DFT results

compound & space group & theory & computed band-gap energy [eV] \\
\hline
monoclinic SiI$_{2}$Br & C2/m & DFT-HSE06 & 4.00 \\